Computed values

| Crystal | Symmetry | System | Method | Remark | Result |
|---|---|---|---|---|---|
| In–N bond cleavage in In(OH)F(H₂O)-NHIn(OH)₂(H₂O) (a cluster model of InN) by HCl in aqueous solution | - | explicit solvation by 3 extra waters, 1 molar etchant in preassociated form, bond from metal to entering group formed first | ωB97M-V/SMD//B3LYP-D4 | this method missed its lab check; the vibrations don't confirm a saddle; includes the metal's uptake of water; the metal may hold too few waters; forms with a further bridge, which can be much lower, were left out | electronic energy of the first transition state relative to the separated reactants (In-Cl forms) -149.2 kJ/mol |
| amorphous ternary oxide containing indium and gallium in a mole ratio of 1 to 2 | - | In atom (bonded to 5 O; 3.65 Å from the defect) at an O vacancy holding two H (charge 0; as two H on metals; the missing O was bonded to 1 In and 2 Ga; nearest metals Ga at 2.0 Å, Ga at 2.2 Å, In at 2.3 Å, Ga at 2.8 Å and Ga at 3.5 Å) | LAK on r²SCAN geometries | such values missed their lab check, which had only other elements; a learned potential made the glass | quadrupole coupling C_Q of ¹¹⁵In 322 MHz |
| Si(100)-(2×1), with one NH2 and one H on each dimer, and every NH2 on the same side of the row | - | etch step (*Si)2(*SiH)Si(NH2) + HF(g) + H2O(g) → (*Si)2SiF(NH2) + *SiH2 + H2O(g) (HF breaking the Si-Si dimer bond, with H2O as the proton's relay), 1.18 nm² cell | transition-state theory on rev-vdW-DF2//r²SCAN+rVV10 | r2SCAN+rVV10 missed its lab check on barriers | log10 of the rate constant of crossing the barrier in s⁻¹ (from the adsorbed state, 25 °C) -19.0; log10 of the rate constant of crossing the barrier in s⁻¹ (from the adsorbed state, 250 °C) -5.3; log10 of the rate constant of crossing the barrier in s⁻¹ (from the adsorbed state, 600 °C) 2.1 |
| HfZrO₄ | Pc, monoclinic | Ta atom occupying a Hf lattice site (TaHf), polar orthorhombic phase, Hf and Zr in alternate (001) planes, charge -2, spin 1/2, about C1 symmetry, nucleus: Ta with 6 O at 2.06 to 2.36 Å, part of the defect and with the most spin | hybrid DFT (HSE06) | this charge is never the stable one | net spin on the atom (in its Voronoi cell) 0.623 electrons; net s spin on the atom (in its PAW sphere) 0.108 electrons; net p spin on the atom (in its PAW sphere) 0.001 electrons; net d spin on the atom (in its PAW sphere) 0.569 electrons; net f spin on the atom (in its PAW sphere) 0.001 electrons |
| wurtzite GaN | P6₃mc, hexagonal | Ta interstitial defect (Taᵢ), charge state +3 | r²SCAN + T-matrix | not checked against measurements; the defect's scattering is probably a little low; a charged defect's resonance can depend on the cell's size | lowest resonant phonon-scattering frequency (sharp or broad, from the scattering phase shifts) 1.4 THz |
| amorphous indium gallium zinc oxide with an atomic ratio of In:Ga:Zn = 3:2:1 | - | O atom (bonded to 2 In, 1 Ga and 1 Zn; 3.28 Å from the defect) at an O vacancy holding two H (charge 0; as two H on metals; the missing O was bonded to 2 In and 1 Ga; nearest metals Ga at 2.0 Å, In at 2.0 Å, In at 2.2 Å, Ga at 3.2 Å and Ga at 3.4 Å) | DFT (r2SCAN) | such values missed their lab check; a learned potential made the glass | quadrupole coupling C_Q of ¹⁷O -2.62 MHz; field-gradient asymmetry η 0.77 |
| amorphous ternary oxide containing gallium and zinc in a mole ratio of 1 to 5 | - | Zn atom (bonded to 4 O; 3.88 Å from the defect) (the higher in shift of 2 such) at an O vacancy (charge 0; the missing O was bonded to 4 Zn; nearest metals Zn at 1.5 Å, Zn at 1.5 Å, Zn at 1.9 Å, Zn at 2.4 Å and Zn at 3.4 Å) | DFT (r2SCAN) | not checked against measurements; a learned potential made the glass; with the core hole its sign may differ | initial-state Zn 1s binding-energy shift (relative to its element's mean in the defect-free film) -0.24 eV; initial-state Zn 1s binding-energy shift (relative to the same atom without the defect) 0.05 eV |
| the reaction Ti(N(CH3)2)2Cl2* + SiCl3* → Ti(N(CH3)2)2Cl* + SiCl4* on Si/Ti-terminated C54-TiSi2(131) (axes a < b < c) | - | - | RPBE//rev-vdW-DF2 | close to its periodic image, so may depend on the cell's size; only an estimate, as no saddle converged; further bonds break past the saddle | activation barrier from the separately adsorbed reactants 1.23 eV |
| pristine bixbyite-type In₂O₃(111) | - | surface In atom (bonded to 6 O; 1.0 Å below the adsorbate-free surface's top heavy atom) beside reacted WF6 (split into F5W (on In and O) and F (on In)), areal coverage of 0.56 per square nanometer | HSE06 ΔSCF on r²SCAN+rVV10 geometries | its lab check passed, but had no case like this; its calibration, in a metal, may not carry over; other products may be lower | core-level In 3d5/2 binding energy (from the vacuum level of the adsorbate-free surface, calibrated to one measured line) 449.47 eV |
| SiO₂(101) (α-cristobalite, 4.9 single silanols/nm²) | - | reaction Ge-O-H* + Ti(OMe)4 → Ge-O-Ti(OMe)3* + MeOH (next cycle's ligand exchange; following O-H* + GeCl4 → O-GeCl3* + HCl and then O-GeCl3* + H2O → O-GeCl2(OH)* + HCl and then O-GeCl2(OH)* + H2O → O-GeCl(OH)2* + HCl and then O-GeCl(OH)2* + H2O → O-Ge(OH)3* + HCl; the grafted Ge is bonded to one O of the surface), in-plane supercell area of 1.63 nm² | r²SCAN+rVV10 | this method missed its lab check on barriers | activation barrier (from the adsorbed state) 0.58 eV; transition-state energy (relative to the separated reactants) -1.01 eV; reverse barrier (from the adsorbed products) 0.50 eV; overall barrier (largest rise from any state to a later one, desorption included) 0.85 eV |
| the gas-phase ligand exchange AlF3 + In(CH3)3 → Al(CH3)F2 + In(CH3)2F | - | - | ωB97X-D3(BJ) | - | Al-C distance (new bond in the first product) 1.92 Å; Al-C Mayer bond order (new bond in the first product) 1.13; Hirshfeld charge on the Al in the first product 0.73 e; In-F distance (new bond in the second product) 1.98 Å; In-F Mayer bond order (new bond in the second product) 0.78; Hirshfeld charge on the In in the second product 0.68 e |
| alpha-quartz GeO2 | P3121 | vacancy of Ge next to interstitial H, charge -1, C1 symmetry, atom: the defect's O, with 1 O and 1 Ge as neighbours | DFT (r2SCAN) | - | bond angle O-O-Ge 111 degrees |
| monoclinic HfO₂(1̄11) fluorinated to 18.3 F atoms/nm² | - | C atom (bonded to 3 H and C) of intact adsorbed AlMe2(OiPr), areal coverage of 0.76 per square nanometer | HSE06 ΔSCF on r²SCAN+rVV10 geometries | its lab check passed, but had no case like this; the surface is metastable, as it has a lower form; a bond of the surface opens | core-level C 1s binding energy (from the vacuum level of the adsorbate-free surface, calibrated to one measured line) 292.00 eV |
| α-Al₂O₃ | R3̄c, rhombohedral | H interstitial defect paired with a Hf atom occupying an Al lattice site (Hᵢ–Hf_Al), charge -1, spin 1/2, about C1 symmetry, nucleus: O with 4 Al at 1.84 to 1.98 Å, 3.2 Å from the atom with the most spin | r²SCAN on HSE06 geometries | - | quadrupole coupling eQVzz/h of ¹⁷O 2.34 MHz; net spin on the atom (in its Voronoi cell) 0.036 electrons |
| AlN(101̄0), clean surface | - | band of the antisymmetric C-H stretch of CH3 bonded to N (the highest in wavenumber of 3 such; one mode per cell) at the reacting site after the step Hf(NMe2)4 → Hf(NMe2)3* + NMe2*, in-plane cell area of 0.9 nm² | HSE06-D3(BJ) | not checked against measurements; this method's intensities are noisy here, and weak ones by twofold or more; the product may have lower forms | infrared intensity (per cell, field normal to the surface) 0.0 km/mol |
| cubic Sc2O3 | Ia-3 | Al on Sc's site, on the Sc site with 6 O neighbours at a mean 2.12 Å, net spin 0 μB at charge 0 and 1 μB at charge -1 | DD-r²SCAN | - | mass-weighted displacement ΔQ between the charge states (0/-1) 2.10 amu^½ Å; largest displacement of an atom between the charge states (0/-1) 0.15 Å |